{"compound": "hydroxylated m-HfO2(-111) slab, 2.3 OH nm⁻² terminal and 2.3 OH nm⁻² bridging, after exchanging 4.6 OH per nm² for Cl", "system": "one impact of a neutral 25 eV Ar atom, along the normal, straight-in line passing 0.71 Å from Cl (z = +1.5 Å) and 0.86 Å from Hf (z = −0.8 Å), z from the top, slab at 0 K", "method": "PBEsol on r2SCAN geometries", "remark": "not checked against measurements; an atom too slow to escape was removed all the same; one trajectory, not a mean", "net impact-induced energy change after slab relaxation, counting departed species at rest and taking the unimpacted slab plus free projectile as zero [eV]": 5.27}
{"compound": "(101)-oriented α-cristobalite SiO2 with a single-silanol surface concentration of 4.9 × 10¹⁴ cm⁻²", "system": "O atom (in C5H5O3Ru; bonded to 2 O) of the adsorbed product of the step O-Ru(C5H5)* + O3 → O-Ru(C5H5O3)* (earlier: RuCp2 binds at O-H and loses Cp as CpH), adsorption density 0.61 nm⁻²", "method": "r2SCAN ΔSCF on r2SCAN+rVV10 geometries", "remark": "its lab check passed, but had no case like this; the product may have lower forms; less sure, as electrons probably drifted into a level that the hole pulls down", "binding energy E_b of the oxygen 1s level with respect to the vacuum level of the surface without adsorbates (calibrated to one measured line) [eV]": 540.23, "O 1s chemical shift referenced to the substrate's own O 1s line [eV]": 2.26, "screening component of the substrate-referenced oxygen 1s binding-energy shift [eV]": -0.58}